- MgB4 [Pnma], Si on B's site, site 4c at 0.05 0.25 0.65, in the growth that favours it most: r2SCAN with HSE06 band edges (remark: further charges may be stable) formation energy with the Fermi level at midgap 2.25 eV
- Cu2 S3 Si1 Te1 Zn1 [Cm], Mg-on-Cu substitution, at the chemical potential limit most favorable to the defect: r2SCAN with HSE06 band edges (remark: further charges may be stable) formation energy with the Fermi level at midgap 1.23 eV
- Bi3 O7 Ta1 [P-1], F-on-O substitution, 2i site at (0.47, 0.38, 0.69), under the growth conditions most favorable for the defect: r2SCAN with HSE06 band edges (remark: further charges may be stable) formation energy with the Fermi level at midgap 0.07 eV
- Be4Te3Se [P-4m2], N on Te's site, site 2f at 0.5 0.5 0.26, in the growth that favours it most: r2SCAN with HSE06 band edges formation energy with the Fermi level at midgap 1.52 eV
- 4H-SiC, Ta-on-Si substitution, under growth conditions most conducive to the defect, on the 2a site at (0, 0, 0): r2SCAN with HSE06 band edges (remark: further charges may be stable) formation energy with the Fermi level at midgap 3.09 eV
- As7 In8 P1 [F-43m], C-on-As substitution, under growth conditions most conducive to the defect, on the 4a site at (0, 0, 0): r2SCAN+rVV10 with HSE06 band edges formation energy with the Fermi level at midgap 2.63 eV
- Rb3PdH5 [P4/mbm], Sr on Rb's site, site 4h at 0.18 0.68 0.5, in equilibrium with the phases into which the crystal would decompose: r2SCAN with HSE06 band edges (remark: further charges may be stable) formation energy with the Fermi level at midgap -0.21 eV
- Al2 Ge1 Se1 [I-42d], F-on-Se substitution, at the chemical potential limit most favorable to the defect: r2SCAN with HSE06 band edges formation energy with the Fermi level at midgap 2.18 eV